a shorted capacitor of tetragonal (P4mm) KNbO3 (001) between Ir-ended IrAl(001) electrodes, 16 cation planes thick, ending in NbO2 below and KO above, CsCl-type IrAl strained to fit the film, abrupt single-domain model, polarized toward the top interface, at the interface that the polarization points away from by r²SCAN+rVV10 (remark: not checked against measurements; the electrode is strained by up to 6.1%) -> interface distance d from the film's terminal cations to the electrode's first atomic layer 2.12 Å, electrode rumpling (first atomic layer) 0.01 Å, QTAIM charge per unit area on the closer half of the electrode 0.57 e/nm², mean Bader charge on the outermost oxygen atoms of the film -1.15 e, maximum height of the film's O atoms above its outermost cation plane 0.03 Å